{"compound": "amorphous In-Ga-O with In:Ga = 1:2", "system": "Ga atom (bonded to 4 O; to 5 O without the defect; 3.93 Å from the defect) at an O vacancy holding one H (charge -1; as H on metal; the missing O was bonded to 3 Ga; nearest metals Ga at 2.0 Å, Ga at 2.0 Å, Ga at 2.6 Å, In at 3.2 Å and Ga at 3.3 Å)", "method": "DFT-r2SCAN", "remark": "not checked against measurements; a learned potential made the glass; metals trap two of the electrons, and in HSE06 such forms are almost never as stable as charge +1; without the cell's charged background, about 0.2 eV higher per unit of positive charge; with the core hole its sign may differ", "initial-state Ga 1s binding energy relative to the average for gallium in the defect-free film [eV]": -0.23, "initial-state Ga 1s core-level shift (CLS) from the same atom's binding energy in the pristine structure [eV]": 0.00}
{"compound": "amorphous Ga-Zn-O with Ga:Zn = 1:5", "system": "Ga atom (bonded to 5 O; to 4 O without the defect; 3.81 Å from the defect) at an O vacancy (charge +2; the missing O was bonded to 1 Ga and 2 Zn; nearest metals Zn at 1.8 Å, Zn at 1.8 Å, Ga at 2.9 Å, Zn at 3.1 Å and Zn at 3.5 Å)", "method": "DFT-r2SCAN", "remark": "not checked against measurements; a learned potential made the glass; without the cell's charged background, about 0.2 eV higher per unit of positive charge; with the core hole its sign may differ", "initial-state Ga 1s binding energy relative to the average for gallium in the defect-free film [eV]": 0.41, "initial-state Ga 1s core-level shift (CLS) from the same atom's binding energy in the pristine structure [eV]": 0.32}
{"compound": "a-Ga2O3", "system": "Ga atom (bonded to 4 O; 3.77 Å from the defect) at an O vacancy (charge +2; the missing O was bonded to 2 Ga; nearest metals Ga at 2.5 Å, Ga at 2.9 Å, Ga at 3.2 Å, Ga at 3.4 Å and Ga at 3.6 Å)", "method": "DFT-r2SCAN", "remark": "not checked against measurements; a learned potential made the glass; includes a lasting rearrangement of the glass; without the cell's charged background, about 0.2 eV higher per unit of positive charge; with the core hole its sign may differ", "initial-state Ga 1s binding energy relative to the average for gallium in the defect-free film [eV]": 0.10, "initial-state Ga 1s core-level shift (CLS) from the same atom's binding energy in the pristine structure [eV]": 0.12}
{"compound": "amorphous In-Ga-O with In:Ga = 1:5", "system": "Ga atom (bonded to 4 O; 1.70 Å from the defect) at an O vacancy (charge +2; the missing O was bonded to 3 Ga; nearest metals Ga at 1.7 Å, Ga at 2.1 Å, Ga at 2.2 Å, Ga at 2.5 Å and Ga at 3.3 Å)", "method": "DFT-r2SCAN", "remark": "not checked against measurements; a learned potential made the glass; without the cell's charged background, about 0.2 eV higher per unit of positive charge; with the core hole its sign may differ", "initial-state Ga 1s binding energy relative to the average for gallium in the defect-free film [eV]": -0.19, "initial-state Ga 1s core-level shift (CLS) from the same atom's binding energy in the pristine structure [eV]": -0.30}
{"compound": "amorphous Ga-Zn-O with Ga:Zn = 5:1", "system": "Ga atom (bonded to 4 O; 3.79 Å from the defect) at interstitial H (charge +1; as a hydroxyl; nearest metals Ga at 2.4 Å, Ga at 2.5 Å, Ga at 2.9 Å, Ga at 3.1 Å and Zn at 3.3 Å)", "method": "DFT-r2SCAN", "remark": "not checked against measurements; a learned potential made the glass; without the cell's charged background, about 0.2 eV higher per unit of positive charge; with the core hole its sign may differ", "initial-state Ga 1s binding energy relative to the average for gallium in the defect-free film [eV]": 0.54, "initial-state Ga 1s core-level shift (CLS) from the same atom's binding energy in the pristine structure [eV]": 0.01}
{"compound": "amorphous oxide with a metal composition of In:Ga:Zn = 2:3:1", "system": "Ga atom (bonded to 4 O; 2.62 Å from the defect) at interstitial H (charge +1; as a hydroxyl; nearest metals Ga at 2.5 Å, Ga at 2.6 Å, Ga at 2.6 Å, Zn at 2.7 Å and In at 2.8 Å)", "method": "DFT-r2SCAN", "remark": "not checked against measurements; a learned potential made the glass; without the cell's charged background, about 0.2 eV higher per unit of positive charge; with the core hole its sign may differ", "initial-state Ga 1s binding energy relative to the average for gallium in the defect-free film [eV]": 0.21, "initial-state Ga 1s core-level shift (CLS) from the same atom's binding energy in the pristine structure [eV]": 0.29}
{"compound": "amorphous Ga-Zn-O with Ga:Zn = 2:1", "system": "Ga atom (bonded to 5 O; 3.92 Å from the defect) at interstitial H (charge -1; as a hydroxyl; nearest metals Ga at 2.5 Å, Ga at 2.5 Å, Ga at 2.6 Å, Ga at 3.0 Å and Ga at 3.1 Å)", "method": "DFT-r2SCAN", "remark": "not checked against measurements; a learned potential made the glass; metals trap two of the electrons; includes a lasting rearrangement of the glass; without the cell's charged background, about 0.2 eV higher per unit of positive charge; with the core hole its sign may differ", "initial-state Ga 1s binding energy relative to the average for gallium in the defect-free film [eV]": -0.01, "initial-state Ga 1s core-level shift (CLS) from the same atom's binding energy in the pristine structure [eV]": 0.35}
{"compound": "amorphous In-Ga oxide (In:Ga = 1:1)", "system": "Ga atom (bonded to 4 O; 2.98 Å from the defect) at an O vacancy with one H 4.3 Å away (charge -1; as H on metal; the missing O was bonded to 1 In and 2 Ga; the metals nearest to the vacant site are Ga at 1.6 Å, Ga at 1.7 Å, In at 1.8 Å, Ga at 2.7 Å and Ga at 4.2 Å)", "method": "DFT-r2SCAN", "remark": "not checked against measurements; a learned potential made the glass; metals trap two of the electrons, and in HSE06 such forms are almost never as stable as charge +1; without the cell's charged background, about 0.2 eV higher per unit of positive charge; with the core hole its sign may differ", "initial-state Ga 1s binding energy relative to the average for gallium in the defect-free film [eV]": 0.28, "initial-state Ga 1s core-level shift (CLS) from the same atom's binding energy in the pristine structure [eV]": 0.01}
{"compound": "amorphous oxide with a metal composition of In:Ga:Zn = 3:2:1", "system": "Ga atom (bonded to 4 O; to 5 O without the defect; 2.32 Å from the defect) at an O vacancy (charge +2; the missing O was bonded to 2 In, 1 Ga and 1 Zn; nearest metals In at 2.3 Å, In at 2.3 Å, Ga at 2.3 Å, Zn at 2.4 Å and Ga at 3.6 Å)", "method": "DFT-r2SCAN", "remark": "not checked against measurements; a learned potential made the glass; includes a lasting rearrangement of the glass; without the cell's charged background, about 0.2 eV higher per unit of positive charge; with the core hole its sign may differ", "initial-state Ga 1s binding energy relative to the average for gallium in the defect-free film [eV]": 0.60, "initial-state Ga 1s core-level shift (CLS) from the same atom's binding energy in the pristine structure [eV]": 0.15}
{"compound": "a-InGaZnO4", "system": "Ga atom (bonded to 4 O; 3.24 Å from the defect) at an O vacancy with one H 4.2 Å away (charge -1; as H on metal; the missing O was bonded to 2 In, 1 Ga and 1 Zn; the metals nearest to the vacant site are In at 1.6 Å, In at 2.0 Å, Zn at 2.2 Å, Ga at 3.3 Å and Ga at 3.4 Å)", "method": "DFT-r2SCAN", "remark": "not checked against measurements; a learned potential made the glass; metals trap two of the electrons, and in HSE06 such forms are almost never as stable as charge +1; without the cell's charged background, about 0.2 eV higher per unit of positive charge; with the core hole its sign may differ", "initial-state Ga 1s binding energy relative to the average for gallium in the defect-free film [eV]": -0.10, "initial-state Ga 1s core-level shift (CLS) from the same atom's binding energy in the pristine structure [eV]": 0.16}
{"compound": "amorphous oxide with a metal composition of In:Ga:Zn = 3:1:1", "system": "Ga atom (neighbours O at 1.86, 1.96, 1.97 and 2.31 Å; H at 1.55 Å; nearest metal Zn at 2.84 Å; 1.55 Å from the defect) at an O vacancy holding two H (charge 0; as two H on metals; the missing O was bonded to 1 In and 2 Ga; nearest metals Ga at 2.0 Å, Ga at 2.2 Å, In at 2.7 Å, In at 3.4 Å and In at 3.6 Å)", "method": "DFT-r2SCAN", "remark": "not checked against measurements; a learned potential made the glass; with the core hole its sign may differ", "initial-state Ga 1s binding energy relative to the average for gallium in the defect-free film [eV]": 0.05, "initial-state Ga 1s core-level shift (CLS) from the same atom's binding energy in the pristine structure [eV]": 0.32}
{"compound": "amorphous In-Ga-Zn oxide (In:Ga:Zn = 1:4:1)", "system": "Ga atom (bonded to 4 O; 2.99 Å from the defect) at interstitial H (charge -1; as H on metal; nearest metals Ga at 1.8 Å, In at 1.9 Å, Ga at 2.8 Å, Ga at 3.0 Å and Zn at 3.2 Å)", "method": "DFT-r2SCAN", "remark": "not checked against measurements; a learned potential made the glass; usually not the lowest form at this charge; without the cell's charged background, about 0.2 eV higher per unit of positive charge; with the core hole its sign may differ", "initial-state Ga 1s binding energy relative to the average for gallium in the defect-free film [eV]": -0.05, "initial-state Ga 1s core-level shift (CLS) from the same atom's binding energy in the pristine structure [eV]": -0.10}
{"compound": "amorphous Ga-Zn-O with Ga:Zn = 1:1", "system": "Ga atom (bonded to 4 O; 3.76 Å from the defect) at interstitial H (charge -1; as a hydroxyl; nearest metals Zn at 2.5 Å, Ga at 2.6 Å, Ga at 2.6 Å, Zn at 2.7 Å and Zn at 2.9 Å)", "method": "DFT-r2SCAN", "remark": "not checked against measurements; a learned potential made the glass; metals trap two of the electrons; without the cell's charged background, about 0.2 eV higher per unit of positive charge; with the core hole its sign may differ", "initial-state Ga 1s binding energy relative to the average for gallium in the defect-free film [eV]": -0.24, "initial-state Ga 1s core-level shift (CLS) from the same atom's binding energy in the pristine structure [eV]": 0.04}
{"compound": "amorphous In-Ga-Zn oxide (In:Ga:Zn = 2:1:2)", "system": "Ga atom (bonded to 4 O; to 5 O without the defect; 2.14 Å from the defect) at an O vacancy (charge 0; the missing O was bonded to 2 In and 1 Ga; nearest metals In at 1.5 Å, In at 2.0 Å, Ga at 2.1 Å, Ga at 3.2 Å and Zn at 3.4 Å)", "method": "DFT-r2SCAN", "remark": "not checked against measurements; a learned potential made the glass; with the core hole its sign may differ", "initial-state Ga 1s binding energy relative to the average for gallium in the defect-free film [eV]": 0.12, "initial-state Ga 1s core-level shift (CLS) from the same atom's binding energy in the pristine structure [eV]": 0.48}
{"compound": "amorphous In-Ga-O with In:Ga = 2:1", "system": "Ga atom (bonded to 5 O; 2.50 Å from the defect) at two interstitial H from a split H2 (charge 0; as one H on metal and a hydroxyl; the metals nearest to either H are In at 1.7 Å, Ga at 2.5 Å, In at 2.7 Å, In at 2.8 Å and In at 3.0 Å)", "method": "DFT-r2SCAN", "remark": "not checked against measurements; a learned potential made the glass; with the core hole its sign may differ", "initial-state Ga 1s binding energy relative to the average for gallium in the defect-free film [eV]": -0.15, "initial-state Ga 1s core-level shift (CLS) from the same atom's binding energy in the pristine structure [eV]": 0.27}
{"compound": "amorphous In-Ga-O with In:Ga = 3:1", "system": "Ga atom (bonded to 4 O; 3.80 Å from the defect) at an O vacancy holding one H (charge +1; as H on metal; the missing O was bonded to 2 In and 2 Ga; nearest metals Ga at 1.9 Å, In at 2.3 Å, Ga at 2.4 Å, In at 2.5 Å and Ga at 3.4 Å)", "method": "DFT-r2SCAN", "remark": "not checked against measurements; a learned potential made the glass; the structure isn't a minimum in HSE06; includes a lasting rearrangement of the glass; without the cell's charged background, about 0.2 eV higher per unit of positive charge; with the core hole its sign may differ", "initial-state Ga 1s binding energy relative to the average for gallium in the defect-free film [eV]": -0.28, "initial-state Ga 1s core-level shift (CLS) from the same atom's binding energy in the pristine structure [eV]": 0.02}